r²SCAN predicts that interstitial C at the Σ5 (210)[001] symmetric tilt grain boundary in L12 Al3Sc (2.68 solute atoms per nm²) has a d$_{min}$(C-Al) of 2.01 Å, a d$_{min}$(C-Sc) of 2.25 Å and a grain boundary expansion relative to the clean boundary, measured along the boundary normal of 0.07 Å.